DFT-PBEsol gives a sheet of Hf3ZrS8 (remark: doubtful) a me* of 0.46 m_0.